DFT results

Q: What does rev-vdW-DF2 give for an As-on-S substitution (site 2 of 3) in trigonal ordered SnS₀.₇₅SeTe₀.₂₅ (P3m1) (dopant: As, 11.1%)?
A: The density of states within about 0.4 eV of the Fermi level is 0.319 states/eV per atom.

Task: estimate the WC result for monoclinic ordered Si₁.₅Ge₀.₅C (Pm).
Answer: density of states within about 0.4 eV of the Fermi level 0.110 states/eV per atom

Q: What does optB88-vdW give for an O-on-C substitution in trigonal TiMo₃C₂N₂ (P3̄m1) (dopant: O, 12.5%)?
A: The density of states within about 0.4 eV of the Fermi level is 0.386 states/eV per atom.

Task: estimate the PBE result for a substitutional Cu atom in cubic Fe (Fm3̄m) (1 in every 27 substituted) (remark: doubtful: the cells may be in different spin or electronic states, so their differences needn't come from the stated change).
Answer: density of states within about 0.4 eV of the Fermi level 1.398 states/eV per atom, spin polarisation near the Fermi level -0.15 %, net spin moment of the cell 5.043 μB and largest spin moment on one atom 1.185 μB

Task: estimate the rev-vdW-DF2 result for a neutral Se vacancy (next to 3 Nb) in NbWSe2Te2 (P3m1) (24-atom cell).
Answer: density of states within about 0.4 eV of the Fermi level 0.304 states/eV per atom

Task: estimate the LDA result for trigonal WNbS₂Te₂ (P3m1) (remark: doubtful: the average over energy may be far from the value at the Fermi level itself, and can even change the other way).
Answer: density of states within about 0.4 eV of the Fermi level 0.446 states/eV per atom

Q: What does r2SCAN give for a B-on-C substitution (site 2 of 3) in rhombohedral Ti₈C₅ (R3̄m) (1 in every 10 substituted)?
A: The density of states within about 0.4 eV of the Fermi level is 0.494 states/eV per atom.

Task: estimate the PBEsol result for monoclinic RuRhAl₂ (Pm) (remark: doubtful).
Answer: density of states within about 0.4 eV of the Fermi level 0.363 states/eV per atom

Task: estimate the r2SCAN result for neutral H at an interstitial site in orthorhombic TaNb₂Al₉ (Immm) (36-atom simulation cell) (remark: doubtful: the average over energy may be far from the value at the Fermi level itself, and can even change the other way).
Answer: density of states within about 0.4 eV of the Fermi level 0.152 states/eV per atom

Q: What does r2SCAN give for orthorhombic HfN (Immm)?
A: The density of states within about 0.4 eV of the Fermi level is 0.286 states/eV per atom.

Q: What does PBEsol give for a Ti-on-Hf substitution in C15 HfZn₂ (1 in every 8 substituted) (remark: doubtful)?
A: The density of states within about 0.4 eV of the Fermi level is 0.905 states/eV per atom.

Task: estimate the PBE result for trigonal Al₂Cu (P3̄m1) (+2% biaxial strain in the (0001) plane ({111} of the parent cubic lattice)) (remark: doubtful).
Answer: density of states within about 0.4 eV of the Fermi level 0.298 states/eV per atom